Computed values

According to the Boltzmann equation for a metal (on r2SCAN's electron-phonon coupling, with PBEsol's spin-orbit correction), ScHf6N8 (Fm-3m) has an electron MFP at 300 K (r²SCAN, incl. SOC correction if any) of 10.1 nm, a resistivity due to electron-phonon scattering at 300 K of 16.83 micro-ohm cm, an electrical resistivity of a square nanowire 8 nm wide at 300 K (r2SCAN, with any SOC correction) of 27.0 micro-ohm cm, an electron Drude lifetime τD at T = 300 K from r2SCAN, with spin–orbit correction if any of 9.7 fs, a ρ_max/ρ_min over directions (r2SCAN, SOC-corrected where applicable) of 1.00 and a r2SCAN electron-phonon resistivity at 300 K in the lowest-resistivity direction, including any SOC correction of 16.83 micro-ohm cm. According to r²SCAN, Sc6MoO12 (R-3) has a r2SCAN phonon thermal conductivity in the a direction at 300 K from Boltzmann transport theory of 4.40 W/(m K), a lattice contribution to the thermal conductivity along b at 300 K (Boltzmann transport, r2SCAN meta-GGA) of 4.40 W/(m K), a r2SCAN BTE lattice thermal conductivity along c at 300 K of 6.05 W/(m K), a phonon MFP at 50% of cumulative κL at 300 K from the Boltzmann transport equation with r2SCAN of 37.1 nm, a direction-averaged phonon thermal conductivity of the isotopically pure crystal at 300 K from the Boltzmann transport equation with r2SCAN of 4.96 W/(m K) and a four-phonon contribution to the total scattering rate of heat-carrying phonons at 300 K (BTE, r2SCAN) of 11.5 %. At the Boltzmann equation in r2SCAN+rVV10 level, rhombohedral Ca3Bi2Te6 (R-3m, #166) shows an average frequency-normalised phonon broadening at 300 K from r2SCAN including dispersion interactions of 1.5 % and an average κL at 300 K (BTE, r2SCAN) of 1.95 W/(m K). According to rev-vdW-DF2, rhombohedral Sr2PdGa (R3m, #160) has a net magnetization of 0.00 Bohr magnetons per atom. According to r2SCAN's bands fitted to HSE06's (with spin-orbit coupling), orthorhombic LiCaN (Pnma, #62) has an input bandgap (HSE06+SOC) of 2.43 eV. According to r²SCAN, the (001) surface of Zr4N3 (C2/m) has a work function φ of 3.37 eV. At the r²SCAN level, trigonal Ti4CrGe3 (P-31m, #162) shows a shear modulus of 83 GPa and a Young's modulus E of 205 GPa. According to r²SCAN, Lu2O3 (Ia-3) has a formation enthalpy of -3.86 eV per atom. Experiment gives Lu2O3 (Ia-3) a formation enthalpy of -1878.2 kJ/mol, or -3.8932 eV/atom (298.15 K).